DFT results

| Formula | Symmetry | Case | Functional | Ionization energy [eV] |
|---|---|---|---|---|
| (001)-oriented ordered Rb₀.₅Li₀.₅F surface | C2/c | 3.9-Å-thick slab | DFT (PBEsol) | 6.07 |
| GaSe | - | 2D slab | TPSS | 5.88 |
| ordered Mg₀.₅Zn₀.₅I₂ | P2/m | 2D slab, 2 layers thick | PBEsol+D3(BJ) | 6.24 |
| diamond (C) | - | (111) face, 10.3-Å-thick slab passivated with hydrogen | HSE06@PBE | 4.17 |